According to HSE06, monoclinic Sn₃Te₄ in C2/m, monoclinic (remark: without LO-TO splitting) has a highest phonon wavenumber at q = 0 (without LO–TO splitting) of 169 1/cm.